First-principles data

missing O atom with N added, near the boundary of amorphous La2O3 on amorphous SiO2, within non-crystalline La2O3, 1.8 Å from interface no. 1 / HSE06 (remark: one site in one model; the passivant doesn't stay bonded at the defect; its depth differs with its charge; this method missed its lab check) / isotropic N-14 hyperfine coupling constant of the atom with the largest spin density, charge state +4: 32.2 MHz
N-on-O substitutional defect near the amorphous HfO2/amorphous InGaZn4O7 heterointerface, mixed Ga/Zn coordination (1 Ga, 3 Zn), 2.9 Å inside a-InGaZn4O7 from interface 2 / HSE06 (remark: one site in one model; its depth differs with its charge; this method missed its lab check) / isotropic N-14 hyperfine coupling constant of the atom with the largest spin density, charge state +4: 48.3 MHz
N-on-O substitutional defect near the amorphous HfO2/amorphous InGa3Zn2O8 heterointerface, z = 5.5 Å into a-HfO2 (z = 0 at interface 1), bonding neighbors: 4 Hf / HSE06 (remark: one site in one model; this method missed its lab check) / isotropic N-14 hyperfine coupling constant of the atom with the largest spin density, charge state 0: 21.2 MHz
interstitial O near the interface of Al2O3 on Al0.25Ga0.75N(0001), 0.9 Å into the amorphous Al2O3 from interface 1, the Ga face, (0001), of Al0.25Ga0.75N against Al2O3, bonded to 3 Al at charge +1, bonded to 3 Al at charge -2 / HSE06 (remark: one site in one model; the defect moves or rebonds away from this site; its depth differs with its charge; this method missed its lab check) / isotropic N-14 hyperfine coupling constant of the atom with the largest spin density, charge state +1: 15.9 MHz
an O vacancy with added N near the interface of amorphous La2O3 on amorphous HfO2, 0.5 Å into the amorphous HfO2 from interface 1 / HSE06 (remark: one site in one model; this method missed its lab check) / isotropic N-14 hyperfine coupling constant of the atom with the largest spin density, charge state +4: 38.8 MHz